DFT results

compound & case & method & result \\
\hline
intermediate in the aqueous cleavage of the Si-N bond of Si(OH)3-NHSi(OH)3 (a cluster model of silicon nitride) by acid hydrolysis with H3O⁺ & 3 further explicit waters, etchant at 1 mol/L, associative path; at this point: adduct & ωB97M-V/SMD//B3LYP-D4 & Si-N WBO (bond to leaving group) 0.43; q$_{IAO}$(central Si) 1.87 e; leaving-nitrogen IAO charge -0.96 e \\
third transition state for Si–N bond cleavage by aqueous H$_3$PO$_4$ in the silicon nitride cluster model Si(NHSiH$_3$)$_2$F-NHSiH$_3$ & 3 further explicit waters, etchant at 1 mol/L, associative path; at this point: Si-N breaks & ωB97M-V/SMD//B3LYP-D4 & Si-N WBO (bond to leaving group) 0.03; q$_{IAO}$(central Si) 1.90 e; leaving-nitrogen IAO charge -1.03 e \\
fifth intermediate in the aqueous cleavage of the Si-N bond of Si(NH2)2F-NHSiH3 (a cluster model of silicon nitride) by water (helped by H2SO4) & 3 further explicit waters, etchant at 1 mol/L, its parts already together, associative path; at this point: adduct & ωB97M-V/SMD//B3LYP-D4 & Si-N WBO (bond to leaving group) 0.48; q$_{IAO}$(central Si) 1.80 e; leaving-nitrogen IAO charge -0.94 e \\
third intermediate in the aqueous cleavage of the Si-N bond of Si(NH2)F2-N(SiH3)2 (a cluster model of silicon nitride) by H3PO4 & 3 further explicit waters, etchant at 1 mol/L, associative path; at this point: adduct & ωB97M-V/SMD//B3LYP-D4 & Si-N WBO (bond to leaving group) 0.63; q$_{IAO}$(central Si) 1.85 e; leaving-nitrogen IAO charge -1.33 e \\
the first intermediate in the aqueous cleavage of the Si-N bond of Si(NH2)2F-NHSiH3 (a cluster model of silicon nitride) by F⁻ & 3 further explicit waters, etchant at 1 mol/L, associative path; at this point: adduct & ωB97M-V/SMD//B3LYP-D4 & Si-N WBO (bond to leaving group) 0.73; q$_{IAO}$(central Si) 1.79 e; leaving-nitrogen IAO charge -1.19 e; Si–O Wiberg index for the newly created bond 0.47 \\
first transition state in the aqueous cleavage of the Si-N bond of Si(NH2)2-NH in the ring Si(NH2)2NH(SiH2NH) (a cluster model of silicon nitride) by acid hydrolysis with H3O⁺ & 3 further explicit waters, etchant at 1 mol/L, associative path; at this point: Si-O forms & ωB97M-V/SMD//B3LYP-D4 & Si-N WBO (bond to leaving group) 0.75; q$_{IAO}$(central Si) 1.74 e; leaving-nitrogen IAO charge -1.17 e; bond order (Wiberg) of the nascent Si–O bond 0.14 \\
first transition structure in the reaction where the OH⁻ anion cleaves the Si–N bond of Si(OH)$_3$–NHSiF$_3$ (a molecular model of silicon nitride) in water & 3 further explicit waters, etchant at 1 mol/L, associative path; at this point: Si-O forms and H transfer & ωB97M-V/SMD//B3LYP-D4 & Si-N WBO (bond to leaving group) 0.65; q$_{IAO}$(central Si) 1.86 e; leaving-nitrogen IAO charge -1.23 e; bond order (Wiberg) of the nascent Si–O bond 0.20 \\
first-formed intermediate en route to Si-N bond rupture when H$_3$PO$_4$ attacks Si(NH$_2$)$_2$F-NHSiH$_3$ (a cluster representing silicon nitride) in water & 1 further explicit water, etchant at 1 mol/L, associative path; at this point: adduct & ωB97M-V/SMD//B3LYP-D4 & Si-N WBO (bond to leaving group) 0.80; q$_{IAO}$(central Si) 1.80 e; leaving-nitrogen IAO charge -1.18 e; Si–O Wiberg index for the newly created bond 0.50 \\
the second intermediate in the aqueous cleavage of the Si-N bond of Si(CH3)(OH)2-NHSiH3 (a cluster model of SiCN) by HF with H3O⁺ & 3 further explicit waters, etchant at 1 mol/L, its parts already together, associative path; at this point: adduct & ωB97M-V/SMD//B3LYP-D4 & Si-N WBO (bond to leaving group) 0.40; q$_{IAO}$(central Si) 1.82 e; leaving-nitrogen IAO charge -0.95 e; Si–F Wiberg index for the newly created bond 0.52 \\
TS2 of aqueous Si-N scission by OH⁻ (silicon nitride modeled as the cluster Si(NH$_2$)$_2$F-NHSiH$_3$) & 1 further explicit water, etchant at 1 mol/L, associative path; at this point: H transfer & ωB97M-V/SMD//B3LYP-D4 & Si-N WBO (bond to leaving group) 0.43; q$_{IAO}$(central Si) 1.79 e; leaving-nitrogen IAO charge -1.04 e \\
the fourth transition state in the aqueous cleavage of the Si-N bond of Si(NH2)2F-NHSiH3 (a cluster model of silicon nitride) by water (helped by NH4⁺) & 3 further explicit waters, etchant at 1 mol/L, associative path; at this point: H transfer & ωB97M-V/SMD//B3LYP-D4 & Si-N WBO (bond to leaving group) 0.79; q$_{IAO}$(central Si) 1.83 e; leaving-nitrogen IAO charge -1.18 e \\
fifth transition state in the aqueous cleavage of the Si-N bond of Si(NH2)3-NHSiH3 (a cluster model of silicon nitride) by acetic acid & 3 further explicit waters, etchant at 1 mol/L, associative path; at this point: H transfer & ωB97M-V/SMD//B3LYP-D4 & Si-N WBO (bond to leaving group) 0.41; q$_{IAO}$(central Si) 1.70 e; leaving-nitrogen IAO charge -0.92 e \\